Computed values

Within GGA-PBEsol, Mo9Ta2Ti [Immm] is found to have a density of states within about 0.4 eV of the Fermi level of 0.544 states/eV per atom, a shear modulus (Hill average) of 111.5 GPa, a Young's modulus (Hill average) of 292.0 GPa, a Poisson's ratio (Hill average) of 0.309, a longitudinal speed of sound in a polycrystal of 5.985 km/s and a transverse speed of sound in a polycrystal of 3.145 km/s. Within r²SCAN+D3(BJ), BrCa2FeO3 [P4/nmm] (remark: not the ground state) is found to have a density of states within about 0.4 eV of the Fermi level of 0.140 states/eV per atom, a spin polarisation near the Fermi level of -54.83 %, a shear modulus (Hill average) of 38.43 GPa, a Young's modulus (Hill average) of 93.59 GPa, an elastic constant C11 of 165.4 GPa and an elastic constant C12 of 73.08 GPa. WSbS5 [C2/c] was studied in r²SCAN, where its density of states within about 0.4 eV of the Fermi level equals 0.364 states/eV per atom. Within GGA-PBEsol, Ge2Si9C5 [R3m] is found to have a density of states within about 0.4 eV of the Fermi level of 0.232 states/eV per atom. HfPRh [Pnma] was studied in WC, where its density of states within about 0.4 eV of the Fermi level equals 0.228 states/eV per atom. Within GGA-PBEsol, HfV3O6 [R-3] (on the lattice of HfNb3O6) is found to have a density of states within about 0.4 eV of the Fermi level of 0.717 states/eV per atom, a spin polarisation near the Fermi level of 80.86 % and a largest spin moment on one atom of 1.438 μB. Ni2Si2TiW [P21/m] was studied in LAK, where its density of states within about 0.4 eV of the Fermi level equals 0.576 states/eV per atom. Within GGA-PBEsol, CuHfPb [Pnma] (-2% (100) biaxial strain) is found to have a density of states within about 0.4 eV of the Fermi level of 0.539 states/eV per atom, an energy relative to the unstrained cell of 7.756 meV/atom and a mean in-plane stress, positive in tension of -3.386 GPa. MgO3V [R-3] (magnetic ordering: ferromagnetic) was studied in r²SCAN-L, where its density of states within about 0.4 eV of the Fermi level equals 0.490 states/eV per atom, its spin polarisation near the Fermi level equals 99.63 % and its largest spin moment on one atom equals 0.981 μB. Within OFR2, Ge4Pt [P3121] (remark: doubtful: the average over energy may be far from the value at the Fermi level itself, and can even change the other way) is found to have a density of states within about 0.4 eV of the Fermi level of 0.259 states/eV per atom. Within rev-vdW-DF2, copper cadmium tin sulphide (Cu2CdSnS4) [C2] is found to have a density of states within about 0.4 eV of the Fermi level of 0.459 states/eV per atom. Within r²SCAN, CrS2Sn [R-3m] (↑↑↓) is found to have a density of states within about 0.4 eV of the Fermi level of 0.325 states/eV per atom, a spin polarisation near the Fermi level of 18.78 %, a largest spin moment on one atom of 2.711 μB and an energy relative to the parallel start of 0.883 meV per Cr atom. Within TM, Ir3SiO8 [Immm] is found to have a density of states within about 0.4 eV of the Fermi level of 0.402 states/eV per atom. Sr3TiFe2O9 [P4/mmm] (+0.8% uniaxial strain along [110]) was studied in r²SCAN, where its density of states within about 0.4 eV of the Fermi level equals 0.110 states/eV per atom, its spin polarisation near the Fermi level equals 27.79 %, its largest spin moment on one atom equals 3.413 μB, its energy relative to the unstrained cell equals 0.546 meV/atom and its uniaxial stress, positive in tension equals 2.183 GPa. Within r²SCAN, O9V4 [Pnma] (ε = +1.5% along [010], all other strain components zero) (remark: doubtful: the average over energy may be far from the value at the Fermi level itself, and can even change the other way) is found to have a density of states within about 0.4 eV of the Fermi level of 0.176 states/eV per atom. Sn3Si5C8 [P3m1] was studied in rev-vdW-DF2, where its density of states within about 0.4 eV of the Fermi level equals 0.188 states/eV per atom.